Compound  Space group  Functional  Volume [Å3/atom]
Ag5AuCu2  I4/mmm  EAM (force field)  15.9